Simulation summary

Calculations on cubic CsPbF3 (Pm-3m) with r2SCAN meta-GGA yield a relative Pb(s) contribution to the VB-edge states of 40 %.
Calculations on PbHfF6 (Cmme) with r2SCAN meta-GGA yield a relative Pb(s) contribution to the VB-edge states of 33 %.